According to r2SCAN+rVV10, a hexagonal Ba<sub>2</sub>CuSi<sub>3</sub>(0001) slab (P6/mmm, #191) has a specific surface energy of 1.1 J/m2. According to r²SCAN, a trigonal AgZnAl(0001) slab (P-3m1, #164) has a specific surface energy of 0.9 J/m2. According to r2SCAN+rVV10, a hexagonal Sr<sub>2</sub>Ga<sub>2</sub>Ge<sub>2</sub>O(11-28) slab (P6<sub>3</sub>/mmc, #194) has a specific surface energy of 1.1 J/m2. At the r²SCAN level, an orthorhombic HfTi<sub>2</sub>N<sub>3</sub>(203) slab (Pnma, #62) shows a specific surface energy of 1.5 J/m2.